Calculations on β″-MgAl$_{3}$ with r2SCAN meta-GGA yield an energy liberated by reaction with solid Al of 0.00 eV per Al atom and a first-step mass gain due to Al uptake of 0.0 %. With r2SCAN meta-GGA, we obtain for Ca$_{2}$Hg (Pnma) an energy liberated by reaction with solid Al of 0.48 eV per Al atom and a first-step mass gain due to Al uptake of 9.6 %. Calculations on Nb4O5 (P42/nmc) with r2SCAN meta-GGA (remark: the crystal is unstable) yield an energy liberated by reaction with solid Al of 2.37 eV per Al atom. Calculations on CaZn$_{2}$ (Imma) with r2SCAN meta-GGA yield an energy liberated by reaction with solid Al of 0.37 eV per Al atom and a first-step mass gain due to Al uptake of 31.6 %. Calculations on W$_{3}$Al (Pm$\bar{3}$n) with r2SCAN meta-GGA yield an energy liberated by reaction with solid Al of 0.27 eV per Al atom and a first-step mass gain due to Al uptake of 32.6 %. Calculations on Mg$_{3}$Al (Pm$\bar{3}$m) with r2SCAN meta-GGA (remark: the crystal is unstable) yield an energy liberated by reaction with solid Al of 0.14 eV per Al atom.